DFT results

Task: estimate the WC result for hexagonal TaWCrC [P-6m2].
Answer: density of states within about 0.4 eV of the Fermi energy 0.757 states/eV per atom

Q: What does PBE+D3 give for In3GaSe2S2 [P3m1]?
A: The electron band mass is 0.12 mₑ.

Q: What does DFT-PBEsol give for LiCaP [P-62m] (+2% biaxial strain in the (0001) plane, other dimensions held)?
A: The static k value is 17.1.

Task: estimate the DFT-PBEsol result for Li2Cu2NCl [Immm] (+1.5% biaxial strain in the (010) plane, other dimensions held) (remark: doubtful).
Answer: electron band mass 0.66 mₑ